{"formula": "lead magnesium cadmium oxide PbMgCdO4", "sg": "#91", "xc": "r²SCAN", "net moment [μB per atom]": 0.00}
{"formula": "zinc-blende yttrium mononitride", "xc": "r²SCAN", "energy of formation [eV per atom]": -1.67, "expt.": "YN (cubic, Fm-3m): formation enthalpy -299.2 kJ/mol (298 K)"}
{"formula": "GeAs2Se4", "sg": "R-3m", "case": "Cd on As's site", "xc": "the study of a defect (r2SCAN+rVV10, against HSE06's band edges)", "defect's formation energy in mid-gap, under the growth that favours it [eV]": -0.44, "defect's formation energy in mid-gap on its cheapest site, under the growth that favours it [eV]": -0.44}
{"formula": "potassium indium selenide KInSe2", "sg": "#122", "xc": "r2SCAN+rVV10", "energy of formation [eV per atom]": -1.06}
{"formula": "Cd7Be8SnO16", "sg": "I-4", "case": "no spin", "xc": "r2SCANh", "calculated band gap [eV]": 1.23}
{"formula": "cubic cadmium(II) sulfide", "sg": "#216", "xc": "r²SCAN", "density [g/cm³]": 4.73, "energy above competing phases [meV/atom]": -415, "cohesive energy [eV/atom]": 2.81, "expt.": "density 4.87 g/cm³ (hawleyite, calculated from X-ray cell); CdS (P63mc): cohesive energy 128 kcal/mol"}
{"formula": "ZnGa3ON3", "sg": "P1", "xc": "HSE06 with spin-orbit coupling where it matters, over all directions", "mean electron mass [electron masses]": 0.22}
{"formula": "Ag2HgSiSe4", "sg": "I-42m", "case": "(102) surface", "xc": "r²SCAN", "surface energy [J/m²]": 0.30}